## PbSi3Ge4 (R3m)
PET-MAD-S 1.6 (machine-learned potential) results
volume: 24 Å³ per atom

## Ba4AsBrCl4 (Cm)
r²SCAN results
volume: 37 Å³ per atom